Calculated properties

formula  space group  case  theory  V/N [Å^3/atom]
CaLaAlO<sub>4</sub> (calcium lanthanum aluminum oxide)  C2/m  -  HSE06  12.1
intermetallic LaAgPb  P6<sub>3</sub>mc  -  r2SCAN  27.6
Nb<sub>16</sub>O<sub>24</sub>F  P-1  treated as non-magnetic  r2SCAN  11.2
intermetallic DyNiAl<sub>2</sub>  Cmcm  -  r2SCAN  17.6